Calculated properties

According to r2SCAN meta-GGA, Hf2BBi2 [P-3m1] has a magnetic moment of 0.00 μB per atom.
At the r2SCAN+rVV10 level, Ta7TlTe2 [P4/mmm] shows a shear modulus of 18.4 GPa and a Young's modulus of 50.6 GPa.
At the HSE06, as a correction to r2SCAN+rVV10 level, the (100) surface of PbF3 [Pmn21] shows an ionisation energy by HSE06 of 9.34 eV and an electron affinity by HSE06 at the most stable face of 6.20 eV.
At the r2SCAN meta-GGA level, Zr2InN [P63/mmc] shows a formation energy of -1.23 eV per atom.